{"compound": "Ge(100)-(2×1)-H with H–Ge–Ge–H dimers, after uptake of 6.3 O per nm²", "system": "removal of one surface atom as GeH(g), 1.28 nm² surface cell", "method": "rev-vdW-DF2//r2SCAN+rVV10", "remark": "not checked against measurements; a rebuilt layer, which a real surface needn't reach; an upper bound", "removal energy at the easiest site found, with any ligands taken from the surface [eV]": 4.60}
{"compound": "gas-phase oxygen transfer Rh(EtCp) + N2O → RhO(EtCp) + N2", "method": "ωB97X-D3(BJ)", "d(Rh–O) of the new bond in the first product [angstrom]": 1.71, "MBO of the newly formed Rh–O bond in product 1": 1.68, "q_Hirshfeld(Rh) in product 1 [e]": 0.37}